Calculated properties

crystal; symmetry; theory; result
PrNiSi2; Cmcm; r2SCAN; "orbital-resolved DOS at EF for Pr 5d (eV⁻¹ per Pr atom) 0.56; orbital-resolved DOS at EF for Ni 3d (eV⁻¹ per Ni atom) 0.43; orbital-resolved DOS at EF for Si 3p (eV⁻¹ per Si atom) 0.23"
orthorhombic Mg₂Zn₂Sn; Cmmm; r2SCAN; "orbital-resolved DOS at EF for Zn 3d (eV⁻¹ per Zn atom) 0.006; orbital-resolved DOS at EF for Sn 5s (eV⁻¹ per Sn atom) 0.056; orbital-resolved DOS at EF for Sn 5p (eV⁻¹ per Sn atom) 0.38"
cubic Nb₆WSn; Pm3̄; r2SCAN; "orbital-resolved DOS at EF for Nb 4d (eV⁻¹ per Nb atom) 0.59; orbital-resolved DOS at EF for W 5d (eV⁻¹ per W atom) 0.59; orbital-resolved DOS at EF for Sn 5s (eV⁻¹ per Sn atom) 0.015; orbital-resolved DOS at EF for Sn 5p (eV⁻¹ per Sn atom) 0.066"
La3Rh2Cu2Si4; Immm; r2SCAN; "orbital-resolved DOS at EF for La 5d (eV⁻¹ per La atom) 0.99; orbital-resolved DOS at EF for La 4f (eV⁻¹ per La atom) 0.070; orbital-resolved DOS at EF for Rh 4d (eV⁻¹ per Rh atom) 0.39; orbital-resolved DOS at EF for Cu 3d (eV⁻¹ per Cu atom) 0.11; orbital-resolved DOS at EF for Si 3p (eV⁻¹ per Si atom) 0.27"
triclinic Ta₁₁O₂; P1; r2SCAN; "orbital-resolved DOS at EF for Ta 5d (eV⁻¹ per Ta atom) 0.63; orbital-resolved DOS at EF for O 2p (eV⁻¹ per O atom) 0.064"
Rb2BaZn3F12; R-3m; r2SCAN; "orbital-resolved DOS at EF for Ba 5d (eV⁻¹ per Ba atom) 0.007; orbital-resolved DOS at EF for Zn 3d (eV⁻¹ per Zn atom) 0.37; orbital-resolved DOS at EF for F 2p (eV⁻¹ per F atom) 0.22"
tetragonal Zr₂C; P4₂/mnm; r2SCAN; "orbital-resolved DOS at EF for Zr 4d (eV⁻¹ per Zr atom) 0.81; orbital-resolved DOS at EF for C 2p (eV⁻¹ per C atom) 0.094"
orthorhombic MnAsSe; Pmn2₁; r2SCAN; "orbital-resolved DOS at EF for Mn 3d (eV⁻¹ per Mn atom) 0.30; orbital-resolved DOS at EF for As 4s (eV⁻¹ per As atom) 0.014; orbital-resolved DOS at EF for As 4p (eV⁻¹ per As atom) 0.43; orbital-resolved DOS at EF for Se 4p (eV⁻¹ per Se atom) 0.13"